amorphous InGaZnO₄ generated with a cooling rate of 3 K/ps, In atom (bonded to 5 O; to 6 O without the defect; 2.17 Å from the defect) at an O vacancy (charge +2; the missing O was bonded to 2 In and 1 Zn; nearest metals In at 2.2 Å, Zn at 2.5 Å, Ga at 2.9 Å, In at 3.4 Å and Zn at 3.5 Å) by HSE06 on r²SCAN geometries (remark: such values missed their lab check, which had only other elements; a learned potential made the glass) -> indium-115 quadrupolar coupling C_Q -278 MHz